Calculated properties

Formula & Space group & Case & Method & Remark & Result \\
\hline
polar o-HfO2 co-doped on the cation sublattice with Al (6.25%) and Ta (6.25%) & - & fully relaxed Hf28Al2Ta2O64 supercell, one special quasi-random structure & PBEsol & not checked against measurements & mean optical permittivity 5.13 \\
Mo(110), with half a layer of O in threefold hollows (2×1) & - & surface Mo atom (bonded to H, O and 10 Mo; 1.2 Å below the adsorbate-free surface's top heavy atom; one of 2 alike) beside reacted SiHMe3 (split into C3H9Si (on O) and H (on Mo)), coverage 0.89 per nm² & RPBE ΔSCF on r2SCAN+rVV10 geometries & its lab check passed, but had no case like this; other products may be lower & core-level Mo 3d5/2 binding energy (from the Fermi level, calibrated to one measured line) 227.82 eV; core-level Mo 3d5/2 binding-energy shift (relative to the substrate's own line) -0.08 eV \\
a-Si3N4 slab terminated by NH2 (4.3 nm⁻²) and NH (4.3 nm⁻²) & - & bis(ethylcyclopentadienyl)ruthenium adsorbed on a full inhibitor layer of 1,2,4-triazole (bound by triazole + NH2* → C2H2N3* + NH3; 3.4 per nm²), 1.16 nm² of surface per supercell & ωB97M-V//r2SCAN+rVV10 & not checked against measurements; one patch of a glass that a learned potential made; the slab has a lower form & molecular adsorption energy (negative if bound) -1.01 eV \\
the reaction WBr5* + H* → WBr4* + HBr* on W(110) & - & - & r2SCAN+rVV10//rev-vdW-DF2 & this method puts whole depositions too far uphill & reaction energy (each species adsorbed separately) 1.55 eV \\
InGaZnO4 in the amorphous phase & - & In atom (bonded to 4 O; to 5 O without the defect; 2.44 Å from the defect) at an O vacancy holding one H (charge +1; as H on metal; the missing O was bonded to 3 In and 1 Zn; nearest metals Zn at 1.9 Å, In at 2.0 Å, In at 2.4 Å, In at 2.4 Å and Ga at 3.5 Å) & r²SCAN & not checked against measurements; a learned potential made the glass; without the cell's charged background, about 0.2 eV higher per unit of positive charge; with the core hole its sign may differ & initial-state In 1s binding-energy shift (relative to its element's mean in the defect-free film) 0.88 eV; initial-state In 1s binding-energy shift (relative to the same atom without the defect) 0.45 eV \\
elementary step Al(CH3)2* + TiBr4* → Al(CH3)2Br* + TiBr3* on the Al-terminated (110) surface of γ-TiAl & - & - & optB88-vdW//rev-vdW-DF2 & this method puts whole depositions too far uphill & reaction energy (each species adsorbed separately) -0.03 eV \\
the gas-phase reaction HfCpCl3 + Si(NH2)(OSiH3)3 → Hf(NHSi(OSiH3)3)Cl3 + CpH & - & second reactant: a molecular model of an amino group on oxide; surface modeled: silicon oxynitride & ωB97M-V//ωB97X-D3(BJ) & another of the model's groups binds in the highest saddle, which may lie too low & Eckart tunneling factor at the highest transition state (100 °C) 3; Eckart tunneling factor at the highest transition state (200 °C) 1.9; Eckart tunneling factor at the highest transition state (300 °C) 1.6; Eckart tunneling factor at the highest transition state (400 °C) 1.4 \\
α-quartz silicon(IV) oxide & - & point defect C_O, charge +1, spin 1/2, about C1 symmetry, nucleus: C with 1 O at 1.38 Å and 2 Si at 1.84 to 1.85 Å, part of the defect and with the most spin & PBEsol on HSE06 geometries & this charge is never the stable one & isotropic ¹³C hyperfine coupling a 79.5 MHz; axial ¹³C hyperfine coupling b (A∥ = a + 2b) 62.1 MHz; net spin on the atom (in its Voronoi cell) 0.671 electrons \\
atomic F adsorbed on a free monolayer of h-BN & - & at an adsorbate coverage of 0.74 per square nanometre & HSE06-D3//r2SCAN+rVV10 & not checked against measurements; the gap nearly closes, so it's sensitive to the cell and method & adsorption energy (negative if bound) -1.17 eV; adsorption energy (against half a free F2 molecule) -0.39 eV \\
reaction Ta(HI)N* → TaN* + HI* on N-terminated ε-TaN(10-11) & - & - & rev-vdW-DF2 & the saddle is mainly another motion than the bond's breaking; further bonds break past the saddle & Ta-I distance in the transition state (breaking bond) 2.93 Å; magnitude of the transition state's imaginary frequency (rigid slab) 612 cm-1; net Bader charge on the adsorbate in the transition state 0.07 e; zero-point correction to the forward barrier -0.08 eV \\
Mo2N & I41/amd & free-standing 0.46 nm diameter [100] nanowire, 6 atoms per repeat, as Mo4N2 & r²SCAN & magnetic here, unlike the bulk, perhaps spuriously; another spin state competes & largest atomic magnetic moment 0.09 μB; lowest atomic magnetic moment (negative if opposed to the largest) -0.01 μB; net sum of the atomic magnetic moments (per 6-atom cell) 0.16 μB \\
gas-phase dissociation GaCl(OMe) → GaCl + OCH3 & - & - & ωB97M-V//ωB97X-D3(BJ) & not checked against measurements & bond dissociation energy at 0 K 1.34 eV \\
In_Ge substitutional impurity in free-standing monolayer GeSe with a puckered honeycomb lattice & - & - & HSE06 & a lower bound, as the guest's own compounds aren't counted; not checked against measurements & formation energy when neutral (Ge-rich, with In from solid In) 0.00 eV; formation energy when neutral (Se-rich, with In from solid In) -0.36 eV \\
RuCl2(CO)2* → RuCl(CO)2* + Cl* step on ruthenium/silicon-terminated CsCl-type RuSi(110) & - & - & harmonic transition-state theory on r2SCAN+rVV10//rev-vdW-DF2 & the same calculation in rev-vdW-DF2 missed its lab check on barriers; the saddle has no imaginary mode on a rigid slab & log10 of the forward rate constant in s⁻¹ (200 °C) 5.0; log10 of the forward rate constant in s⁻¹ (300 °C) 6.5; log10 of the forward rate constant in s⁻¹ (400 °C) 7.5; log10 of the backward rate constant in s⁻¹ (300 °C, per site at unit coverages) 7.1 \\
dissociation of SiHOCH(CH2N(CH3)2)(CH3)* into dmap* and SiH* on the Ni-terminated δ-Ni2Si(100) surface (axes b < a < c) & - & dmap: 1-dimethylamino-2-propoxide & RPBE//rev-vdW-DF2 & - & activation barrier from the adsorbed reactant 1.14 eV \\
isolated Cl adatom on an unsupported 1T-SnSe2 monolayer & - & - & rev-vdW-DF2 & - & most stable charge with Fermi level in mid gap 1 e \\
the reactant complex of the gas-phase ligand exchange Co(tmeda)Cl2 + AlH3 → CoH(tmeda)Cl + AlH2Cl & - & quartet; tmeda: tetramethylethylenediamine & r2SCAN-D4//ωB97X-D3(BJ) & not checked against measurements & enthalpy at 298 K relative to the separated reactants -101.8 kJ/mol \\
C2H2(ads) → 2 CH(ads) on NiSi(111) with Ni/Si termination & - & - & r2SCAN+rVV10//rev-vdW-DF2 & the same calculation in rev-vdW-DF2 missed its lab check & activation barrier from the adsorbed reactant 1.74 eV; energy of the transition state relative to the gas-phase reactant -1.43 eV \\
adsorbed SiF2N(CH3)2 on the Mo–Si-terminated t-MoSi2(110) surface (t = tetragonal) & - & - & rev-vdW-DF2 & - & shortest bond from adsorbate N to surface Si 2.03 Å; shortest bond from adsorbate Si to surface Mo 2.47 Å; shortest bond from adsorbate Si to surface Si 2.83 Å; C-N bond length within the adsorbate 1.48 Å; N-Si bond length within the adsorbate 1.91 Å; Si-F bond length within the adsorbate 1.63 Å \\
perovskite SrTiO3 with 1 Sr replaced by Mg in a supercell of 8 formula units & - & stress-free, space group Amm2, pseudocubic axes a ≤ b ≤ c & LDA & not checked against measurements; omits the quantum motion that keeps real SrTiO3 non-polar; includes local shifts around the defects & mean polar displacement of Ti along a 0.000 Å; mean polar displacement of Ti along b 0.098 Å; mean polar displacement of Ti along c 0.098 Å \\
amorphous InGaZnO_x (In/Ga/Zn molar ratio 1/3/2) & - & In atom (with a share of the trapped electrons; neighbours O at 2.23, 2.36 and 2.37 Å; nearest metal Ga at 3.01 Å; 3.85 Å from the defect) at interstitial H (charge -1; as a hydroxyl; nearest metals Ga at 2.4 Å, Ga at 2.5 Å, Ga at 2.5 Å, Ga at 2.7 Å and In at 3.3 Å) & r2SCAN ΔSCF & not checked against measurements; a learned potential made the glass; it may ionize in a larger cell; metals trap two of the electrons, and in HSE06 such forms are almost never as stable as charge +1; without the cell's charged background, about 0.2 eV higher per unit of positive charge & core-level In 3d binding-energy shift (relative to its element's mean in the defect-free film) -0.81 eV \\
diamond cubic Si & Fd-3m & N on Si's site next to Pt on Si's site, charge +1, C3v symmetry & r²SCAN & - & mean distance from N to 3 Si neighbours (for the defect's N, 64-site cell) 1.914 Å; net spin moment 0 μB \\
acid dissociation equilibrium [Ga(C2H3N3)(H2O)5]³⁺ ⇌ [Ga(C2H3N3)(OH)(H2O)4]²⁺ + H⁺ in water & - & ligand, in any protonation state: 1,2,4-triazole & r2SCAN-D4/SMD//B3LYP-D4 with 12 explicit outer waters & the same calculation in ωB97M-V/SMD missed its lab check; the method's mean absolute error on like measurements is 2.6 log units & pKa at 25 °C 3.4 \\
Pca2₁ Hf0.5Zr0.5O2 with 6.25% Ce on the cation sites & - & ε = -2% (biaxial), (111) film, Hf15Zr15Ce2O64 SQS supercell, uniform P reversal, oxygen moving across the cation planes via a Pbcm structure & PBEsol & the same calculation in r2SCAN+rVV10 missed its lab check; real films switch at far lower fields & intrinsic coercive field from the path's steepest slope (forward) 16.5 MV/cm; intrinsic coercive field from the path's steepest slope (backward) 16.8 MV/cm \\